First-principles data

the aqueous cleavage of the Si-Si bond of Si(OH)3-SiH2PH2 (a cluster model of phosphorus-doped silicon) by OH⁻, 3 further explicit waters, etchant at 1 mol/L, associative path
functional: DLPNO-CCSD(T)/CBS//B3LYP-D4 plus ωB97M-V/SMD solvation
remark: this method missed its lab check
reactant-complex free energy at 25 °C, referenced to the free reactants: -17.6 kJ mol⁻¹
ΔG‡(TS1) vs. separated reactants (Si–O formation + H transfer, 25 °C): 40.7 kJ mol⁻¹
ΔG of the first intermediate (adduct) vs. separated reactants at 25 °C: 12.4 kJ mol⁻¹
G_rel of intermediate 2 after bond scission and attachment of a new group to the center (25 °C, reference: separated reactants): -23.3 kJ mol⁻¹
ΔG(TS3, H transfer) vs. separated reactants at 25 °C: -11.0 kJ mol⁻¹
Gibbs free energy of the product complex relative to the separated reactants at 25 °C: -115.4 kJ mol⁻¹

aqueous-phase oxidation of GeHF2-SiH3 (a model cluster for SiGe) with H2O2 at the Ge-Si bond, reactants plus 3 explicit H2O, etchant conc. 1 M, multistep oxidative route
functional: ωB97M-V/SMD//B3LYP-D4
remark: this method missed its lab check; ωB97M-V's barriers for Ge and SiGe are far above those from measured etch rates
Gibbs free energy of activation ΔG‡ at 25 °C for the greatest climb from the reactants or any previously reached minimum: 76.9 kJ mol⁻¹
base-10 logarithm of the per-bond Eyring rate in s⁻¹ at 25 °C and an etchant concentration of 1 mol L⁻¹: -0.7
dilute-limit log k at 25 °C (k = second-order Eyring rate constant per bond in M⁻¹ s⁻¹): -0.7

gas-phase metathesis Si(CH3)3(N(CH3)2) + SiCl(CH3)3 → SiCl(CH3)2(N(CH3)2) + Si(CH3)4
functional: ωB97M-V//ωB97X-D3(BJ)
remark: not checked against measurements
ΔHr(T = 298 K): -8.6 kJ mol⁻¹
molar Gibbs energy change on reaction at 100 °C and a pressure of 1 bar: -2.7 kJ mol⁻¹
molar Gibbs energy change on reaction at 200 °C and a pressure of 1 bar: -1.1 kJ mol⁻¹
molar Gibbs energy change on reaction at 300 °C and a pressure of 1 bar: 0.5 kJ mol⁻¹
molar Gibbs energy change on reaction at 400 °C and a pressure of 1 bar: 2.1 kJ mol⁻¹

one In atom on free-standing pristine graphene, at 4% biaxial tension
functional: rev-vdW-DF2 on r²SCAN+rVV10 geometries
remark: the same calculation in r2SCAN+rVV10 missed its lab check
E_bind at the most favourable binding site, free-atom reference, positive when bound: 1.29 eV
energy of the transition state for crossing the sheet, with the free atom as zero: 9.27 eV

4H-silicon carbide (space group P6_3mc, hexagonal), S_C–F_i, 4H polytype, charge 0, spin 1/2, on the hexagonal site of C, about Cs symmetry, nucleus: Si with 4 C at 1.88 to 1.92 Å, 5.79 Å from the atom with the most spin
functional: DD-PBE0 on HSE06 geometries
remark: probably depends on the cell's size; a mean over unlike nuclei or directions; rough, as it's sensitive to the k-mesh; the isotropic part lacks core polarization
isotropic hyperfine interaction with the ²⁹Si nucleus: -25.5 MHz
anisotropic part b of the silicon-29 hyperfine interaction (where A∥ = a + 2b): -0.66 MHz

beta-Si3N4 (space group P63/m), vanadium (V, which isn't a vacancy) on Si's site, charge -1, spin 1, about Cs symmetry, nucleus: Si with 4 N at 1.68 to 1.75 Å, 2.95 Å from the atom with the most spin
functional: DD-PBE0 on HSE06 geometries
Voronoi spin population of the atom: 0.004 electrons

atomic F on the Mo/Si-terminated tetragonal MoSi2(110) surface, 1.9 F atoms/nm², most stable site
functional: rev-vdW-DF2
maximum host-atom displacement: 0.18 Å
lattice distortion energy of the host: 0.20 eV

O-deficient site (V_O) with added S close to the a-SiO2/a-InGaZnO4 interface, in the amorphous SiO2, 0.3 Å away from interface 1
functional: HISS
remark: one site in one model; a nearby site is lower; a lower state of another sort isn't counted; includes a wider rearrangement of the stack; its depth differs with its charge; not checked against measurements
binding energy with respect to atomic S (positive = exothermic binding), q = +2 → +2: 1.98 eV
energy gain on capture of a free S atom (positive if bound), Fermi level at the centre of the a-InGaZnO4 gap: 1.98 eV

α-cristobalite SiO2(101) surface with 4.9 single silanol groups/nm², reaction O-H* + [Cu(iPr-amd)]2 → O-Cu2(iPr-amd)* + HiPr-amd (first ligand exchange; iPr-amd = N,N'-diisopropylacetamidinato), periodic cell with a 1.63 nm² cross section
functional: RPBE//r²SCAN+rVV10
remark: r2SCAN+rVV10 missed its lab check on barriers
energy barrier relative to the adsorbed reactants: 0.76 eV
energy of the activated complex with the isolated reactants taken as zero: 1.22 eV
reverse barrier height measured from the adsorbed product state: 0.14 eV
overall energy barrier including desorption (largest rise from any state to a subsequent one): 1.22 eV

wurtzite AlN(0001) sandwiched between short-circuited Ru(0001) electrodes, 8 cation planes thick, hcp Ru strained to fit the film, abrupt single-domain model, with 1/3 N added for each outermost cation at its top interface, polarized away from the top interface
functional: LDA on r²SCAN+rVV10 geometries
remark: not checked against measurements
electric field in the film perpendicular to the interfaces (positive in the polarisation direction): 3.7 MV/cm

Si(100)(2×1) with 0.5 ML OH and 0.5 ML H paired on each dimer, with OH confined to one side of the row, O atom (in a molecule with no bond to the surface; bonded to C; accepting an H bond from O) of intact adsorbed EtCOOH, coverage 0.85 × 10¹⁴ cm⁻²
functional: PBEsol ΔSCF on r²SCAN+rVV10 geometries
remark: not checked against measurements; the surface is metastable, as it has a lower form; at best metastable, as a reacted form is lower
O 1s CLS relative to O bonded to C in gas-phase propanoic acid: -1.52 eV

IrO2 (space group P42/mnm), B migration by the interstitial mechanism
functional: r2SCAN
remark: not checked against measurements
diffusion barrier along [001] without ZPE correction: 1.55 eV
[001] migration barrier ΔE_mig including zero-point vibrational energy (ZPVE): 1.52 eV